Simulation summary

Calculations on HP-LaPdSn with r²SCAN yield an rms vibrational amplitude of lanthanum in the c direction at 298 K of 0.087 angstrom, a La RMS displacement ⊥ c at 298 K of 0.086 angstrom, an rms vibrational amplitude of palladium in the c direction at 298 K of 0.098 angstrom, a Pd RMS displacement ⊥ c at 298 K of 0.103 angstrom, an rms vibrational amplitude of tin in the c direction at 298 K of 0.085 angstrom and a Sn RMS displacement ⊥ c at 298 K of 0.086 angstrom.
With r2SCAN+rVV10, we obtain for monoclinic K₃Ba₂US₆ in C2/m, monoclinic a √⟨u_a²⟩ of U at 298 K of 0.083 angstrom, a √⟨u_b²⟩ of U at 298 K of 0.082 angstrom, an rms vibrational amplitude of uranium in the c direction at 298 K of 0.094 angstrom, a √⟨u_a²⟩ of S at 298 K of 0.108 angstrom, a √⟨u_b²⟩ of S at 298 K of 0.108 angstrom and an rms vibrational amplitude of sulfur in the c direction at 298 K of 0.112 angstrom.
Calculations on monoclinic CaCuMnTe₃ in P2₁/m, monoclinic with r2SCAN+rVV10 yield a √⟨u_a²⟩ of Ca at 298 K of 0.165 angstrom, a √⟨u_b²⟩ of Ca at 298 K of 0.106 angstrom, an rms vibrational amplitude of calcium in the c direction at 298 K of 0.124 angstrom, a √⟨u_a²⟩ of Cu at 298 K of 0.143 angstrom, a √⟨u_b²⟩ of Cu at 298 K of 0.119 angstrom and an rms vibrational amplitude of copper in the c direction at 298 K of 0.133 angstrom.
With r²SCAN, we obtain for orthorhombic Ca₃GeO₄Cl₂ in Pnma, orthorhombic a √⟨u_a²⟩ of Ca at 298 K of 0.111 angstrom, a √⟨u_b²⟩ of Ca at 298 K of 0.096 angstrom, an rms vibrational amplitude of calcium in the c direction at 298 K of 0.093 angstrom, a √⟨u_a²⟩ of Ge at 298 K of 0.082 angstrom, a √⟨u_b²⟩ of Ge at 298 K of 0.076 angstrom and an rms vibrational amplitude of germanium in the c direction at 298 K of 0.072 angstrom.
With r²SCAN, we obtain for rhombohedral Zr₂FeNiSb₂ in R3m, rhombohedral an rms vibrational amplitude of zirconium in the c direction at 298 K of 0.063 angstrom, a Zr RMS displacement ⊥ c at 298 K of 0.064 angstrom, an rms vibrational amplitude of iron in the c direction at 298 K of 0.064 angstrom, a Fe RMS displacement ⊥ c at 298 K of 0.060 angstrom, an rms vibrational amplitude of nickel in the c direction at 298 K of 0.067 angstrom and a Ni RMS displacement ⊥ c at 298 K of 0.071 angstrom.
With r²SCAN, we obtain for beta-RuP4 in P-1 a √⟨u_a²⟩ of Ru at 298 K of 0.050 angstrom, a √⟨u_b²⟩ of Ru at 298 K of 0.050 angstrom, an rms vibrational amplitude of ruthenium in the c direction at 298 K of 0.051 angstrom, a √⟨u_a²⟩ of P at 298 K of 0.060 angstrom, a √⟨u_b²⟩ of P at 298 K of 0.060 angstrom and an rms vibrational amplitude of phosphorus in the c direction at 298 K of 0.060 angstrom.
Calculations on tetragonal In₃Te₂Se in I4/mmm, tetragonal with r2SCAN+rVV10 yield an rms vibrational amplitude of indium in the c direction at 298 K of 0.134 angstrom, an In RMS displacement ⊥ c at 298 K of 0.124 angstrom, an rms vibrational amplitude of tellurium in the c direction at 298 K of 0.120 angstrom, a Te RMS displacement ⊥ c at 298 K of 0.100 angstrom, an rms vibrational amplitude of selenium in the c direction at 298 K of 0.113 angstrom and a Se RMS displacement ⊥ c at 298 K of 0.134 angstrom.
Calculations on hexagonal SrIn₃ in P6₃/mmc, hexagonal with r²SCAN yield an rms vibrational amplitude of strontium in the c direction at 298 K of 0.140 angstrom, a Sr RMS displacement ⊥ c at 298 K of 0.138 angstrom, an rms vibrational amplitude of indium in the c direction at 298 K of 0.125 angstrom and an In RMS displacement ⊥ c at 298 K of 0.160 angstrom.
With r²SCAN, we obtain for monoclinic Na₂WTe₄O₁₂ in C2/c, monoclinic a √⟨u_a²⟩ of Te at 298 K of 0.091 angstrom, a √⟨u_b²⟩ of Te at 298 K of 0.101 angstrom, an rms vibrational amplitude of tellurium in the c direction at 298 K of 0.093 angstrom, a √⟨u_a²⟩ of O at 298 K of 0.112 angstrom, a √⟨u_b²⟩ of O at 298 K of 0.119 angstrom and an rms vibrational amplitude of oxygen in the c direction at 298 K of 0.119 angstrom.
Calculations on monoclinic SrGaSbO₅ in C2/c, monoclinic with r²SCAN yield a √⟨u_a²⟩ of Sb at 298 K of 0.062 angstrom, a √⟨u_b²⟩ of Sb at 298 K of 0.059 angstrom, an rms vibrational amplitude of antimony in the c direction at 298 K of 0.060 angstrom, a √⟨u_a²⟩ of O at 298 K of 0.090 angstrom, a √⟨u_b²⟩ of O at 298 K of 0.079 angstrom and an rms vibrational amplitude of oxygen in the c direction at 298 K of 0.094 angstrom.
Calculations on tetragonal Ba₂ZrTe₂S₂ in I4/mmm, tetragonal with r2SCAN+rVV10 yield an rms vibrational amplitude of barium in the c direction at 298 K of 0.107 angstrom, a Ba RMS displacement ⊥ c at 298 K of 0.113 angstrom, an rms vibrational amplitude of zirconium in the c direction at 298 K of 0.106 angstrom, a Zr RMS displacement ⊥ c at 298 K of 0.082 angstrom, an rms vibrational amplitude of tellurium in the c direction at 298 K of 0.088 angstrom and a Te RMS displacement ⊥ c at 298 K of 0.119 angstrom.
With r²SCAN, we obtain for tetragonal Mg₂CoIr₅B₂ in P4/mbm, tetragonal an rms vibrational amplitude of magnesium in the c direction at 298 K of 0.072 angstrom, a Mg RMS displacement ⊥ c at 298 K of 0.089 angstrom, an rms vibrational amplitude of cobalt in the c direction at 298 K of 0.065 angstrom, a Co RMS displacement ⊥ c at 298 K of 0.061 angstrom, an rms vibrational amplitude of iridium in the c direction at 298 K of 0.059 angstrom and an Ir RMS displacement ⊥ c at 298 K of 0.060 angstrom.
Calculations on monoclinic CaH₂P₄O₁₂ in P2₁/c, monoclinic with r²SCAN yield a √⟨u_a²⟩ of P at 298 K of 0.108 angstrom, a √⟨u_b²⟩ of P at 298 K of 0.099 angstrom, an rms vibrational amplitude of phosphorus in the c direction at 298 K of 0.091 angstrom, a √⟨u_a²⟩ of O at 298 K of 0.134 angstrom, a √⟨u_b²⟩ of O at 298 K of 0.121 angstrom and an rms vibrational amplitude of oxygen in the c direction at 298 K of 0.128 angstrom.
With r²SCAN, we obtain for hexagonal Fe₆Si₂B in P-62m, hexagonal an rms vibrational amplitude of iron in the c direction at 298 K of 0.062 angstrom, a Fe RMS displacement ⊥ c at 298 K of 0.070 angstrom, an rms vibrational amplitude of silicon in the c direction at 298 K of 0.079 angstrom, a Si RMS displacement ⊥ c at 298 K of 0.063 angstrom, an rms vibrational amplitude of boron in the c direction at 298 K of 0.068 angstrom and a B RMS displacement ⊥ c at 298 K of 0.084 angstrom.
With r²SCAN, we obtain for hexagonal Ba₃Te₂O₉ in P6₃/mmc, hexagonal an rms vibrational amplitude of barium in the c direction at 298 K of 0.102 angstrom, a Ba RMS displacement ⊥ c at 298 K of 0.091 angstrom, an rms vibrational amplitude of tellurium in the c direction at 298 K of 0.074 angstrom, a Te RMS displacement ⊥ c at 298 K of 0.068 angstrom, an rms vibrational amplitude of oxygen in the c direction at 298 K of 0.097 angstrom and an O RMS displacement ⊥ c at 298 K of 0.101 angstrom.
With r2SCAN+rVV10, we obtain for rhombohedral Ac₂SiI₂ in R-3m, rhombohedral an rms vibrational amplitude of actinium in the c direction at 298 K of 0.104 angstrom, an Ac RMS displacement ⊥ c at 298 K of 0.094 angstrom, an rms vibrational amplitude of silicon in the c direction at 298 K of 0.104 angstrom, a Si RMS displacement ⊥ c at 298 K of 0.096 angstrom, an rms vibrational amplitude of iodine in the c direction at 298 K of 0.116 angstrom and an I RMS displacement ⊥ c at 298 K of 0.131 angstrom.
With r²SCAN, we obtain for orthorhombic BaTb₂ZnO₅ in Pnma, orthorhombic a √⟨u_a²⟩ of Zn at 298 K of 0.076 angstrom, a √⟨u_b²⟩ of Zn at 298 K of 0.076 angstrom, an rms vibrational amplitude of zinc in the c direction at 298 K of 0.065 angstrom, a √⟨u_a²⟩ of O at 298 K of 0.083 angstrom, a √⟨u_b²⟩ of O at 298 K of 0.086 angstrom and an rms vibrational amplitude of oxygen in the c direction at 298 K of 0.086 angstrom.
With r²SCAN, we obtain for tetragonal holmium phosphate (HoPO₄) in I4₁/amd, tetragonal an rms vibrational amplitude of holmium in the c direction at 298 K of 0.051 angstrom, a Ho RMS displacement ⊥ c at 298 K of 0.063 angstrom, an rms vibrational amplitude of phosphorus in the c direction at 298 K of 0.049 angstrom, a P RMS displacement ⊥ c at 298 K of 0.062 angstrom, an rms vibrational amplitude of oxygen in the c direction at 298 K of 0.068 angstrom and an O RMS displacement ⊥ c at 298 K of 0.085 angstrom.
With r2SCAN+rVV10, we obtain for Ba3MgUS6 in R-3c an rms vibrational amplitude of barium in the c direction at 298 K of 0.096 angstrom, a Ba RMS displacement ⊥ c at 298 K of 0.094 angstrom, an rms vibrational amplitude of magnesium in the c direction at 298 K of 0.085 angstrom, a Mg RMS displacement ⊥ c at 298 K of 0.102 angstrom, an rms vibrational amplitude of uranium in the c direction at 298 K of 0.071 angstrom and a U RMS displacement ⊥ c at 298 K of 0.083 angstrom.
With r2SCAN+U, we obtain for rhombohedral MnIn₂SnO₆ in R3, rhombohedral an rms vibrational amplitude of oxygen in the c direction at 298 K of 0.082 angstrom and an O RMS displacement ⊥ c at 298 K of 0.074 angstrom.
With r2SCAN+U, we obtain for trigonal Ba₃CoSb₂O₉ in P-3m1, trigonal an rms vibrational amplitude of oxygen in the c direction at 298 K of 0.087 angstrom and an O RMS displacement ⊥ c at 298 K of 0.087 angstrom.
Calculations on Sr7Bi3O2 in I4/mmm with r2SCAN+rVV10 yield an rms vibrational amplitude of strontium in the c direction at 298 K of 0.120 angstrom, a Sr RMS displacement ⊥ c at 298 K of 0.109 angstrom, an rms vibrational amplitude of bismuth in the c direction at 298 K of 0.103 angstrom, a Bi RMS displacement ⊥ c at 298 K of 0.104 angstrom, an rms vibrational amplitude of oxygen in the c direction at 298 K of 0.139 angstrom and an O RMS displacement ⊥ c at 298 K of 0.091 angstrom.
With r²SCAN, we obtain for L10 FePt in P4/mmm an rms vibrational amplitude of iron in the c direction at 298 K of 0.064 angstrom, a Fe RMS displacement ⊥ c at 298 K of 0.086 angstrom, an rms vibrational amplitude of platinum in the c direction at 298 K of 0.081 angstrom and a Pt RMS displacement ⊥ c at 298 K of 0.060 angstrom.
Calculations on Ba3Sb2O6 in P-1 with r²SCAN yield a √⟨u_a²⟩ of Ba at 298 K of 0.120 angstrom, a √⟨u_b²⟩ of Ba at 298 K of 0.112 angstrom, an rms vibrational amplitude of barium in the c direction at 298 K of 0.121 angstrom, a √⟨u_a²⟩ of Sb at 298 K of 0.101 angstrom, a √⟨u_b²⟩ of Sb at 298 K of 0.099 angstrom and an rms vibrational amplitude of antimony in the c direction at 298 K of 0.106 angstrom.